{"formula": "the reaction Ir(acac)3(g) + 9/2 N2H4(g) → Ir(s) + 9 HCN(g) + 6 CO(g) + 15 H2(g)", "case": "acac: acetylacetonate", "xc": "optB88-vdW//rev-vdW-DF2", "remark": "this method missed its lab check, putting depositions too far uphill", "reaction energy from total electronic energies [eV]": 18.51, "reaction Gibbs energy at 200 °C with all gaseous species at partial pressures of 1 bar [eV]": -2.45, "reaction Gibbs energy at 300 °C with all gaseous species at partial pressures of 1 bar [eV]": -5.92, "reaction Gibbs energy at 400 °C with all gaseous species at partial pressures of 1 bar [eV]": -9.42}
{"formula": "reaction 5/2 [Al(N(CH3)2)3]2(g) + [NiCl2]2(g) → Ni2Al3(s) + 2 Al(N(CH3)2)Cl2(g) + 13/2 HN(CH3)2(g) + 13/2 CH3NCH2(g)", "xc": "optB88-vdW//rev-vdW-DF2", "remark": "this method missed its lab check, putting depositions too far uphill", "reaction energy from total electronic energies [eV]": 7.57, "reaction Gibbs energy at 200 °C with all gaseous species at partial pressures of 1 bar [eV]": -2.33, "reaction Gibbs energy at 300 °C with all gaseous species at partial pressures of 1 bar [eV]": -4.23, "reaction Gibbs energy at 400 °C with all gaseous species at partial pressures of 1 bar [eV]": -6.11}
{"formula": "reaction 3 Rh(acac)(CO)2(g) + 4 SiH4(g) → Rh3Si4(s) + 3 CH3CCH(g) + 3 CH2CO(g) + 6 CO(g) + 13/2 H2(g) + 3 H2O(g)", "case": "acac: acetylacetonate", "xc": "rev-vdW-DF2", "remark": "this method missed its lab check, putting depositions too far uphill", "reaction energy from total electronic energies [eV]": 7.76, "reaction Gibbs energy at 200 °C with all gaseous species at partial pressures of 1 bar [eV]": -3.09, "reaction Gibbs energy at 300 °C with all gaseous species at partial pressures of 1 bar [eV]": -5.14, "reaction Gibbs energy at 400 °C with all gaseous species at partial pressures of 1 bar [eV]": -7.19}
{"formula": "reaction Co(CH2CHCH2)(CO)3(g) + 4 SiH2I2(g) → CoSi2(s) + 2 SiI4(g) + CH3CHCH2(g) + 3 CO(g) + 7/2 H2(g)", "xc": "RPBE//rev-vdW-DF2", "remark": "this method missed its lab check, putting depositions too far uphill", "reaction energy from total electronic energies [eV]": 0.58, "reaction Gibbs energy at 200 °C with all gaseous species at partial pressures of 1 bar [eV]": -2.02, "reaction Gibbs energy at 300 °C with all gaseous species at partial pressures of 1 bar [eV]": -2.51, "reaction Gibbs energy at 400 °C with all gaseous species at partial pressures of 1 bar [eV]": -3.01}